DFT results

With detailed balance with unit sticking on optB88-vdW//rev-vdW-DF2, we obtain for adsorbed Al(CH2CHCH2)(C2H5)2 on Al/Rh-terminated RhAl(110) (remark: the same calculation in rev-vdW-DF2 missed its lab check on binding energies) a common logarithm of the desorption rate coefficient k_des in s⁻¹ at 200 °C of -3.7, a common logarithm of the desorption rate coefficient k_des in s⁻¹ at 300 °C of 0.4 and a common logarithm of the desorption rate coefficient k_des in s⁻¹ at 400 °C of 3.2.

With r2SCAN+rVV10, we obtain for wurtzite-structure Al0.75Sc0.25N with 2.08% of its cation sites occupied by La (zero stress, one Al35Sc12LaN48 special quasirandom structure (SQS)) an ECN of N of 3.8 and an average bond distance of N to its bonded neighbors of 1.935 Å.

Calculations on gaseous GeMeF2 (name: difluoro(methyl)germanium) with B2GP-PLYP-D3(BJ)//ωB97X-D3(BJ) (remark: not checked against measurements) yield a first vertical ionization energy of 9.43 eV, an adiabatic ionization potential of 8.24 eV, a VEA of 1.77 eV, an adiabatic electron affinity EA_ad of 2.45 eV and a vertical detachment energy (VDE) of the anion of 2.92 eV.

Calculations on the initial uptake of MoCl5 after the inhibitor acetylacetone (enol) (100 Pa; a layer with a one-molecule gap in each cell wherever it stays) on bare Mo(110) surface versus an amorphous Si3N4 surface with 4.3 NH2 per nm² and 4.3 NH per nm² (gas-phase precursor at a pressure of 10 Pa) with transition-state theory on r2SCAN+rVV10 (no better than guessing on published processes) (remark: this method missed its lab check on sticking probabilities; first steps on ideal surfaces, not a film's selectivity; one patch of a glass that a learned potential made; the slab has a lower form; this approach missed its lab check on selectivity; uptake on Mo(110) may be too high; uptake on Si3N4 may be too high) yield a base-10 logarithm of the uptake rate on Mo(110) relative to Si3N4 at 250 °C of 0.0, a base-10 logarithm of the uptake rate on Mo(110) relative to Si3N4 at 400 °C of 0.1 and a base-10 logarithm of the uptake rate on Mo(110) relative to Si3N4 at 550 °C of 7.1.

With CCSD(T)//ωB97X-D3(BJ), we obtain for the gas-phase dissociation Rh(NO) → Rh + NO (remark: not checked against measurements; some of this molecule's thresholds have a large triples correction; a ground state's spin is unsure; an atom's spin-orbit lowering may be too small) a bond dissociation energy at 0 K of 2.79 eV.

With r2SCAN, we obtain for an In atom (bonded to 5 O; 3.91 Å from the defect) at an O vacancy holding one H (charge +1; as H on metal; the missing O was bonded to 3 In; nearest metals In at 2.1 Å, In at 2.3 Å, In at 3.1 Å, In at 3.7 Å and In at 3.9 Å) in In2O3 in the amorphous state (remark: such values missed their lab check, which had only other elements; a learned potential made the glass; includes a lasting rearrangement of the glass) a ¹¹⁵In NQCC (C_Q) of -222 MHz and a quadrupolar asymmetry of 0.60.

With r2SCAN, we obtain for ZrO2 (Pca2₁) (film orientation (011), biaxial strain -2%, domain state: single, tensor axes: 1 = long axis, 3 = P direction from the fluorite reference) (remark: not checked against measurements) an out-of-plane d33,f of a substrate-clamped film of -1.02 pm/V.

With HSE06 on r2SCAN geometries, we obtain for an O atom (bonded to 2 In, 1 Ga and 1 Zn; 3.92 Å from the defect) at interstitial H (charge +1; as a hydroxyl; nearest metals Zn at 2.4 Å, In at 2.5 Å, In at 2.6 Å, In at 2.7 Å and In at 2.7 Å) in amorphous indium gallium zinc oxide with an atomic ratio of In:Ga:Zn = 4:1:1 (remark: such values missed their lab check; a learned potential made the glass) a ¹⁷O QCC (C_Q) of 1.90 MHz.

With r2SCAN, we obtain for Al on Pt's site at the intrinsic stacking fault on (111) in Pt in Fm-3m a QTAIM charge of Al in the site adjacent to the fault plane of 2.26 e, a nearest-neighbour distance of Al at the site closest to the fault plane of 2.744 Å, a Bader charge of Al far from the fault of 2.29 e, a dNN(Al) far from the fault of 2.733 Å and a relaxation volume at a bulk-like site far from the fault plane of -2.0 Å3.

Calculations on HfI4 adsorbed on a full inhibitor layer of acetylacetone (enol) (bound by Hacac + NH2* → C5H7O2* + NH3; 3.4 per nm²) on non-crystalline Si3N4 with 4.3 surface NH2 and 4.3 surface NH per square nanometer (1.16 nm² of surface per supercell) with transition-state theory on HSE06-D3(BJ)//r2SCAN+rVV10 (remark: not checked against measurements; one patch of a glass that a learned potential made; the slab has a lower form; with estimated vibrations) yield an Arrhenius Ea for molecular desorption at 250 °C of 1.64 eV, a log10 of the first-order rate constant for molecular desorption in s⁻¹ at 150 °C of 0.2, a log10 of the first-order rate constant for molecular desorption in s⁻¹ at 250 °C of 4.0 and a log10 of the first-order rate constant for molecular desorption in s⁻¹ at 350 °C of 6.5.

Calculations on F on P's site in zinc-blende AlP in F-43m (neutral, F relaxed off the site, like an interstitial beside a vacancy) with PBEsol (partly with r2SCAN force constants) + T-matrix and Boltzmann transport (remark: the same calculation in r2SCAN missed its lab check) yield a lattice thermal conductivity at 300 K for a defect concentration of 1 × 10¹⁷ cm⁻³ of 82.4 W/m-K, a lattice thermal conductivity (LTC) with 1 × 10^18 defects/cm^3 at T = 300 K of 80.2 W/m-K, a phonon thermal conductivity at 300 K and a defect density of 1 × 10¹⁹ cm⁻³ of 66.2 W/m-K, a κph (T = 300 K, N_def = 1 × 10²⁰ cm⁻³) of 34.8 W/m-K and a lattice thermal conductivity at 300 K for a defect concentration of 1 × 10²¹ cm⁻³ of 13.0 W/m-K.

Calculations on an In atom (bonded to 6 O; 3.55 Å from the defect) at interstitial H (charge -1; as H on metal; nearest metals In at 1.7 Å, In at 2.1 Å, In at 3.1 Å, In at 3.5 Å and Ga at 4.0 Å) in amorphous indium gallium zinc oxide with an atomic ratio of In:Ga:Zn = 3:1:1 with LAK on r2SCAN geometries (remark: such values missed their lab check, which had only other elements; a learned potential made the glass; usually not the lowest form at this charge; includes a lasting rearrangement of the glass; the sign means little, as η is near 1) yield a ¹¹⁵In NQCC (C_Q) of -172 MHz.